DFT results

Measurements on Mo (bcc, Im-3m) find a mean surface energy of 2.2 J/m². When bcc molybdenum (001) (film thickness 6.3 Å) is calculated with PBEsol, the surface energy is 3.57 J/m^2.
We ran PET-MAD-S 1.6 (machine-learned potential) on a neutral vacancy on the Sb sublattice (V_Sb) (site 3 of 3) in monoclinic BiSb3Te6 [Cm, no. 8] (30-atom supercell, referenced to the pure elements) (remark: doubtful: it includes the strain energy of another functional's geometry) and found that its defect formation energy is 0.83 eV.